DFT results

CaSiTeO6 (space group #188), +3% uniaxial strain along [0001] | SevenNet-0 (machine-learned potential) | volume 12.6 Å³/atom
Ga5AlP4Sb2 (space group #25), +0.75% biaxial strain in the (001) plane | hybrid DFT (HSE06) | a-axis length 4.048 Å | unit-cell edge length b 12.16 Å | lattice constant c 5.652 Å | density 4.434 g/cm³ | average nearest-neighbor distance 2.430 Å | shortest bond length from Ga to its first coordination sphere 2.370 Å
Na3Ag3Sb2 (space group #166) | DFT-PBEsol | volume 25.0 Å³/atom
ordered HfSe1.5Te0.5 (space group #8), at 8 GPa | r²SCAN+D3(BJ) | volume 22.8 Å³/atom
AlPO4 (space group #4), +2.4% biaxial strain in the (001) plane | DFT-PBEsol | computed band gap Eg 5.47 eV [experimental value: unstrained AlPO4 (phase not stated): optical gap 8.1 eV]
GePb2Te3 (space group #164), at 2 GPa | hybrid DFT (HSE06) | lowest optical phonon frequency at Γ (imaginary shown as negative) -28.57 cm-1
CsKSe (space group F-43m), on the lattice of CsKS | DFT (LDA) | computed band gap Eg 1.73 eV
Ba2ZnWS6 (space group #225) | DFT (r2SCAN) | formation energy -1.26 eV/atom
CaO3 (space group #41) | MACE-MPA-0 (machine-learned potential) (remark: without LO-TO splitting) | highest phonon wavenumber at q = 0 (without LO–TO splitting) 869 cm-1
PdPt (space group #12) | DFT-PBEsol (remark: without LO-TO splitting) | highest phonon wavenumber at q = 0 (without LO–TO splitting) 223 cm-1
Ga3AsBi2 (space group #119) | hybrid DFT (HSE06) | density of electronic states g(E) within roughly 0.2 eV on either side of the Fermi level 0.016 states/eV per atom
BaSb2O6 (space group #55) | N12 | conduction-band effective mass 0.30 m_0
Ga3Al2AsSb4 (space group #44) | r²SCAN+D4 | computed direct gap Eg,dir 0.668 eV
SnSb4Te7 (space group #164) | DFT (LDA) (remark: without LO-TO splitting) | highest phonon wavenumber at q = 0 (without LO–TO splitting) 167 cm-1
Zr2SSeTe2 (space group #156), +1.6% uniaxial strain along [11-20] | HSE12s+SOC | density of electronic states g(E) within roughly 0.2 eV on either side of the Fermi level 0.185 states/eV per atom
Hf4Ta4SiGe3 (space group #38) | hybrid DFT (HSE06) | volume 18.1 Å³/atom
MgSe (space group P42/mnm) | BEEF-vdW | lowest optical phonon frequency at Γ (imaginary shown as negative) 33.63 cm-1
Cu4SnSb10 (space group #160) | DFT (r2SCAN) | lowest optical phonon frequency at Γ (imaginary shown as negative) 25.79 cm-1
NaIO3 (space group #161) | DFT (r2SCAN) | ε(0) 7.2
CuInSiTe4 (space group #82) | SevenNet-0 (machine-learned potential) | elastic stiffness coefficient c44 11.95 GPa | Voigt-Reuss-Hill Poisson ratio ν_VRH 0.347 | polycrystalline P-wave velocity 2.632 km s⁻¹ | speed of sound (shear waves, polycrystal) 1.275 km s⁻¹ | Debye temperature from elastic constants 134.7 K
Co2MnNiB2 (space group #42) | DFT-PBEsol | volume 8.6 Å³/atom
GaAl2As2Sb (space group #119), +0.75% uniaxial strain along [100] | DFT-PBEsol | lowest optical phonon frequency at Γ (imaginary shown as negative) 64.11 cm-1 | average κL at 300 K 27.72 W/(m K) | lattice thermal conductivity perpendicular to the c axis at 300 K 30.29 W/(m K) | isotopically pure lattice thermal conductivity κ_pure at 300 K, averaged over x, y and z 28.10 W/(m K)
AlP (space group P42/mnm), -3% biaxial strain in the (100) plane | r²SCAN+D3(BJ)-ATM | E_strain 12.46 meV atom⁻¹ | mean in-plane normal stress in the tension-positive convention -3.099 GPa
HgPb3Se3Te (space group #160), at 8 GPa | DFT-PBEsol | lowest optical phonon frequency at Γ (imaginary shown as negative) 32.66 cm-1